Simulation summary

| formula | functional | remark | result |
|---|---|---|---|
| single Ru adatom on a pseudomorphic Ru overlayer one atomic layer thick on Pt(111) | DFT (PBEsol) | the added element's arrangement is assumed | shortest distance to an Ru atom at the most stable adsorption site 2.34 angstrom; perpendicular height over the clean surface's highest atom, in the most favorable site 1.46 angstrom; Bader charge at the most stable site 0.02 e; unsigned Hirshfeld spin moment of the adatom in its ground-state adsorption site 0.00 μ_B; energy cost of moving from the fcc to the hcp hollow -0.028 eV |
| a single Ag adatom on Ru(10-10) | DFT (PBEsol) | - | closest Ru separation at the diffusion saddle point (lowest-barrier hop) 2.52 angstrom; Δz from the clean surface's topmost atom, at the saddle point of the hop with the lowest activation energy 1.77 angstrom; Bader charge at the transition state of the lowest-barrier hop 0.00 e; abs(ms) of the adatom from Hirshfeld partitioning, saddle point of the lowest-barrier hop 0.00 μ_B |